First-principles data

O-deficient site (V_O) with added N close to the a-Al2O3/a-InGaZnO4 interface, 6.4 Å from interface 1 on the amorphous InGaZnO4 side by DFT-r2SCAN (remark: one site in one model; the glass itself may hold the carrier; includes a wider rearrangement of the stack; the same calculation in HSE06 missed its lab check) => E_t − E_v (+3/+2), a-InGaZnO4 1.23 eV, E_t − E_v (+2/-1), a-InGaZnO4 1.39 eV
interstitial O near the interface of a-SiO2 on a-InGaZnO4 (interface model 2), defect bonded to 2 In and 1 Zn at q = +2 and to 2 In and 1 Zn at q = -2, located in amorphous InGaZnO4 1.1 Å from interface 2 by HISS (remark: one site in one model; a metastable level in HSE06; the glass itself may hold the carrier; the defect moves or rebonds away from this site; not converged with the cell's size; the same calculation in HSE06 missed its lab check) => E_t − E_v (0/-1), a-InGaZnO4 2.71 eV